Computed values

Formula & Case & Method & Center-to-ligand d$_{min}$(As–O) [Å] & Longest center-to-ligand As–O distance [Å] & θ$_{min}$(O–As–O) [degrees] & Largest oxygen–arsenic–oxygen bond angle [degrees] \\
\hline
gaseous As(OH)(OiPr)2⁺ & doublet, cation of: hydroxydiisopropoxyarsine & ωB97X-D3(BJ) & 1.703 & 1.723 & 104 & 107 \\